First-principles data

* Si(001) surface covered with Si<sub>4</sub>O<sub>5</sub>N<sub>2</sub>, Si dangling bond (backed by three Si, a centre of the Pb family) with added S near the interface, 0.9 Å deep in Si, measured from interface 1: DFT-HSE06 (remark: one site in one model; a metastable level; a lower structure may be missing; the passivant also bonds to other atoms; a nearby site is lower; a lower state of another sort isn't counted; this method missed its lab check) thermodynamic transition level ε(0/-1) relative to the Si valence band maximum 0.30 eV
* gallium antimonide (GaSb), gallium-site phosphorus, charge-neutral: DFT-HSE06 (remark: rough, as its electronic state depends on the k-points) radial distance R of the 4 nearest Sb atoms from P 2.68 angstrom